Simulation summary

We ran rev-vdW-DF2 on r²SCAN+rVV10 geometries on the reaction Si-O + H2 → Si-H + H-O of one molecule with one Si-O bond in low-density a-SiO2 (one bond selected for low ETS, r = 1.63 Å, CN(attacked Si) = 4 O, CN(leaving O) = 2 Si, θ(Si–O–Si) = 125°) (remark: barely checked against measurements; the glass is a bond-switching model; probably about 0.2 eV too low, to judge by coupled cluster on molecules) and found that its ΔE‡ (relative to the separated gas molecule and glass) is 1.94 eV and its Ea (from the molecule's lowest state next to the bond) is 2.06 eV. We ran r²SCAN+rVV10 on the reaction Si-O + HCl → Si-Cl + H-O of one molecule with one Si-O bond in Si40O40N18C10H14 model of amorphous SiOCN with 11 at.% hydrogen (one bond selected for low TS and product energies, r = 1.63 Å, CN(attacked Si) = 4 O, CN(leaving O) = 2 Si, angle at the leaving atom 144°) (remark: barely checked against measurements; the glass is a bond-switching model; probably about 0.2 eV too low, to judge by coupled cluster on molecules) and found that its ΔE‡ (relative to the separated gas molecule and glass) is 0.35 eV and its Ea (from the molecule's lowest state next to the bond) is 0.89 eV.